Computed values

We ran PBEsol+D3(BJ) on orthorhombic ordered Cs0.5Rb0.5LiHgTe2 (Cmm2, no. 35) (remark: doubtful: it includes the strain energy of another functional's geometry) and found that its enthalpy of mixing ΔH_mix from the Cmme end members CsLiHgTe2 and RbLiHgTe2 is 1.713 meV per atom.